Calculated properties

formula & space group & case & method & remark & IE (semilocal DFT) [eV] & χ (semilocal DFT) [eV] \\
\hline
Ba4Al6O12Te & I-43m & (211) surface & r2SCAN+rVV10 & from the mean of two faces 0.5 eV apart & 4.93 & 1.76 \\
monoclinic RbInW$_2$O$_8$ & No. 13 & (100) surface plane & r2SCAN+rVV10 & - & 3.29 & -0.34 \\
monoclinic Ca$_3$TeO$_6$ & No. 14 & (101) surface plane & r2SCAN+rVV10 & about 1.8 eV more on a face of like energy & 4.93 & 0.49 \\
triclinic PdSnF$_8$ & No. 2 & (100) surface plane & r2SCAN+rVV10 & - & 10.13 & 8.35 \\